Simulation summary

| Compound | Symmetry | System | Functional | Remark | Result |
|---|---|---|---|---|---|
| rhombohedral ZnInGaO4 | R3m, rhombohedral | Sr atom occupying an In lattice site, ordered approximant, -1 charged defect, excl. free-carrier scattering, directional avg. | PBEsol (partly with r2SCAN force constants) + T-matrix and Boltzmann transport | the same calculation in r2SCAN missed its lab check on dopants that give free carriers; the defect's scattering is probably a little low; the real, disordered material conducts heat much less well | threshold defect concentration (lowering the lattice thermal conductivity at 300 K by 10%) 1.8e+20 cm⁻³ |
| α-Al2O3(0001) hydroxylated to 15.3 bridging OH/nm² | - | reaction O-H* + (O)2SiH2* → (O)3SiH* + H2 (later ligand exchange; following O-H* + SiH2Cl2 → O-SiH2Cl* + HCl and then O-H* + O-SiH2Cl* → (O)2SiH2* + HCl; the grafted Si is bonded to two O of the surface), slab area 1.37 nm² per cell | r2SCAN+rVV10 | this method missed its lab check on barriers | activation barrier 1.33 eV; reverse barrier (from the adsorbed products) 1.63 eV |
| amorphous In-Ga-Zn oxide (In:Ga:Zn = 4:1:1) | - | In atom (bonded to 4 O and 2 H; to 5 O without the defect; 1.93 Å from the defect) at an O vacancy holding two H (charge 0; as two H on metals; the missing O was bonded to 3 In; nearest metals In at 2.1 Å, In at 2.2 Å, In at 2.2 Å, In at 3.0 Å and In at 3.4 Å) | r²SCAN | such values missed their lab check, which had only other elements; a learned potential made the glass | quadrupole coupling C_Q of ¹¹⁵In 292 MHz; field-gradient asymmetry η 0.11 |
| a single Y adatom on Ru(10-10) | - | - | transition-state theory on PBEsol | the same calculation in r2SCAN+rVV10 missed its lab check on barriers; only a scale, as the barrier is under 3 kT | rate per path of hopping in the easiest direction (250 °C) 7.7e+10 s⁻¹; rate per path of hopping in the easiest direction (400 °C) 1.3e+11 s⁻¹ |